| Compound | Space group | Case | Method | Remark | Result |
|---|---|---|---|---|---|
| amorphous mixed oxide of indium, gallium and zinc in the atomic proportions 2:2:1 | - | O atom (bonded to 3 In and 1 Ga at 1.93 to 2.53 Å), defect-free, quenched sample 6 | r²SCAN | such values missed their lab check; a learned potential made the glass | quadrupole coupling C_Q of ¹⁷O 3.46 MHz; field-gradient asymmetry η 0.71 |
| aqueous [Fe(C2H4N4)(OH)(H2O)4]²⁺ ion | - | octahedral, sextet, ligand bound by 1 ring N, protonated at ring N; ligand, in any protonation state: 3-amino-1,2,4-triazole | ωB97M-V/SMD//B3LYP-D4 with no outer waters | - | Wiberg bond order from Fe to the ligand's ring N 0.33; Wiberg bond order from Fe to hydroxide 0.65; lowest Wiberg bond order from Fe to water 0.17; highest Wiberg bond order from Fe to water 0.21 |
| SiH2Cl2 adsorbed on the bare (110) facet of Mo | - | coverage 0.89 per nm², reacted: split into SiH2 (on Mo) and 2 × Cl (on Mo), 2 Si-Cl bonds opened | rev-vdW-DF2 | the same calculation in r2SCAN+rVV10 missed its lab check; other products may be lower | reactive adsorption energy from the gas (negative if exothermic) -4.33 eV |
| N-doped amorphous Ga-Zn-O (one N_O, Ga:Zn = 2:1) | - | charge 0, with N bonded to Ga at 1.96 Å, Zn at 1.97 Å, Ga at 2.03 Å, Zn at 2.07 Å | r²SCAN | a learned potential made the glass | Bader charge of that N -1.26 e |
| tetragonal ZrO2:La,Ta (P42/nmc, 6.25% La and 6.25% Ta relative to all cations) | - | clamped to the polar phase's (001) plane at -2% biaxial strain, in its own lowest orientation, one quasi-random Zr28La2Ta2O64 cell | LDA | not checked against measurements | shortest edge of the pseudocubic cell 4.951 Å; middle edge of the pseudocubic cell 5.125 Å; longest edge of the pseudocubic cell 5.141 Å |
| amorphous Si2N2O substrate exposing 1.7 NH2, 3.4 OH and 3.4 NH sites per square nanometer | - | reaction O-H* + PH2(tBu) → O-PH(tBu)* + H2 (PH2(tBu) = (tert-butyl)phosphine), 1.18 nm² cell | ωB97M-V//r2SCAN+rVV10 | r2SCAN+rVV10 missed its lab check on barriers; its edge-sharing tetrahedra may be unusually reactive; one patch of a glass that a learned potential made; the slab has a lower form | activation barrier (from the adsorbed state) 2.72 eV; transition-state energy (relative to the separated reactants) 2.14 eV |
| interstitial H in amorphous In-Ga-Zn oxide (In:Ga:Zn = 2:1:3) | - | charge +1, as a hydroxyl whose O is bonded to Zn at 2.05 Å, In at 2.20 Å, In at 2.50 Å, with the next O 2.22 Å from H | r²SCAN | a learned potential made the glass; this method's wavenumbers just missed their lab check | harmonic O-H stretch wavenumber 3668 cm-1; O-H bond length 0.970 Å; Bader charge of H 0.57 e |
| tungsten carbide | P-6m2 | freestanding [0001]-oriented nanowire, 1.33 nm in diameter,, 38 atoms per repeat, as W19C19 | PBEsol + non-self-consistent spin-orbit coupling on rescaled r2SCAN geometries | partly reconstructed from the ideal cut; functionals differ widely on its moments | density of states at the Fermi level 0.415 states/(eV atom) |
| tantalum segregated at the Mo(110)∥TiN(001) coincidence interface | - | one solute atom per 0.84 nm², matched at 12:10 surface cells, rotated by 26.2°, TiN strained by -1.9% and -4.1% | r²SCAN | this method missed its lab check; an idealized interface, with no sites tried inside the TiN; the fracture surfaces are metastable | Rice-Wang change in the work of separation per solute atom (negative if embrittling) (solute on the TiN fracture surface) 5.07 eV; change in the work of separation per area (solute on the TiN fracture surface) 0.96 J/m² |
| Ca-Ti co-doped wurtzite GaN with 25% Ca and 25% Ti on the cation sites | - | stress-free, one quasi-random Ga24Ca12Ti12N48 cell, single domain | PBEsol | the same calculation in r2SCAN+rVV10 missed its lab check | piezoelectric constant d33 16.1 pm/V; piezoelectric constant d31 -6.5 pm/V; piezoelectric constant d15 -4.4 pm/V; piezoelectric constant d33,f of a clamped film (along c) 8.39 pm/V |
| Ta(NtBu)(NEt2)3 adsorbed on hydroxylated monoclinic ZrO2(-111), with 4.5 bridging OH per nm² | - | coverage 0.56 per nm², intact | r2SCAN+rVV10 | not checked against measurements | adsorption energy (negative if bound) -1.51 eV |
| silanol-terminated SiO2(101) in the α-cristobalite structure, α_OH = 4.9 OH/nm² (single silanols only) | - | reaction O-SiMe2(NMe2)* + MeOH → O-SiMe2(OMe)* + HNMe2 (co-reactant's ligand exchange; following O-H* + SiMe2(NMe2)2 → O-SiMe2(NMe2)* + HNMe2; the grafted Si is bonded to one O of the surface), 1.63 nm² cell | transition-state theory on RPBE//r2SCAN+rVV10 | r2SCAN+rVV10 missed its lab check on barriers; a higher saddle may lie on the way | log10 of the rate constant of crossing the barrier in s⁻¹ (from the adsorbed state, 100 °C) -7.9; log10 of the rate constant of crossing the barrier in s⁻¹ (from the adsorbed state, 200 °C) -3.5; log10 of the rate constant of crossing the barrier in s⁻¹ (from the adsorbed state, 300 °C) -0.7; log10 of the rate constant of crossing the barrier in s⁻¹ (from the adsorbed state, 400 °C) 1.3 |